Computed values

DFT-r2SCAN predicts that CGeTaTi (P-6m2, hexagonal) has a cell volume per atom of 13.7 Å^3/atom.

DFT-r2SCAN predicts that Al<sub>4</sub>Gd<sub>2</sub>O<sub>15</sub>Sr<sub>6</sub> (C2, monoclinic) has a cell volume per atom of 14.6 Å^3/atom.

DFT-r2SCAN predicts that B<sub>2</sub>OsW<sub>2</sub> (Pnnm, orthorhombic) has a cell volume per atom of 11.2 Å^3/atom.

DFT-r2SCAN gives Pd<sub>5</sub>Pt<sub>4</sub>V<sub>2</sub> (P2/m, monoclinic) a cell volume per atom of 15.0 Å^3/atom.

DFT-r2SCAN predicts that Ga<sub>8</sub>MgNi<sub>4</sub> (I4/mmm, tetragonal) has a cell volume per atom of 13.9 Å^3/atom.

DFT-r2SCAN predicts that Ag<sub>6</sub>Cu (C2/m, monoclinic) has a cell volume per atom of 16.5 Å^3/atom.

DFT-r2SCAN gives YMgPdPt (F-43m) a cell volume per atom of 18.8 Å^3/atom.

DFT-r2SCAN gives MgRh<sub>5</sub> (Cm, monoclinic) a cell volume per atom of 14.1 Å^3/atom.

DFT-r2SCAN predicts that Cu2SbSe4 (P-42m) has a cell volume per atom of 24.2 Å^3/atom.

r2SCAN+rVV10 predicts that ordered Ba<sub>0.5</sub>Ca<sub>0.5</sub>Se (R-3m, rhombohedral) has a cell volume per atom of 30.7 Å^3/atom.

r2SCAN+rVV10 predicts that Fr<sub>2</sub>I<sub>6</sub>LaLi (Fm-3m, cubic) has a cell volume per atom of 44.5 Å^3/atom.

DFT-r2SCAN predicts that AgAu<sub>2</sub>In<sub>2</sub>MgY<sub>3</sub> (Amm2, orthorhombic) has a cell volume per atom of 22.8 Å^3/atom.

DFT-r2SCAN predicts that O<sub>12</sub>P<sub>4</sub>Rb<sub>2</sub>Sr (I-4, tetragonal) has a cell volume per atom of 15.7 Å^3/atom.

DFT-r2SCAN gives BTiV (Cmcm, orthorhombic) a cell volume per atom of 11.9 Å^3/atom.

r2SCAN+U predicts that Br<sub>6</sub>K<sub>2</sub>LiNp (P2<sub>1</sub>/c, monoclinic) has a cell volume per atom of 32.5 Å^3/atom.

DFT-r2SCAN predicts that Zr2ZnGa (P4/mmm) has a cell volume per atom of 18.5 Å^3/atom.